Computed values

Formula; Functional; Shortest bond from adsorbate C to surface Rh [Å]; Shortest bond from adsorbate H to surface Rh [Å]; C-H bond length within the adsorbate [Å]; Longest C-C bond length within the adsorbate [Å]
CH3CH2CH2 adsorbed on the Rh (211) facet; rev-vdW-DF2; 2.10; 1.89; 1.17; 1.53